Task: estimate the r²SCAN on r²SCAN+rVV10 geometries result for a surface N atom (bonded to 2 H and 2 Si; donating 2 H bonds to O; 1.3 Å below the adsorbate-free surface's top heavy atom) beside intact adsorbed WF6 on β-Si3N4 (0001) with surface densities of 6.0 nm⁻² for OH and 6.0 nm⁻² for NH (adsorbed at a surface density of 0.67 × 10¹⁴ per cm²) (remark: the surface is metastable, as it has a lower form; a bond of the surface opens).
Answer: Bader charge of N (ground state) -1.80 e and Bader charge of N (with the core hole, counting its charge) -1.54 e

Q: What does r²SCAN on r²SCAN+rVV10 geometries give for an N atom (in C6H18N3Zr; bonded to 2 C and Zr; one of 3 alike) of the adsorbed product of the step O-H* + Zr(NMe2)4 → O-Zr(NMe2)3* + HNMe2 on amorphous HfO2 with a surface OH density of 6.7 nm⁻² (adsorbed at a surface density of 0.84 × 10¹⁴ per cm²) (remark: one small patch, and a learned potential made the glass; the product may have lower forms)?
A: The Bader charge of N (ground state) is -1.30 e, the Bader charge of N (with the core hole, counting its charge) is -1.22 e, the adsorbate's gain of Bader electrons with the core hole (which overstates the charge transfer) is 0.15 and the range of the initial-state N 1s shifts over the like atoms (highest less lowest) is 0.14 eV.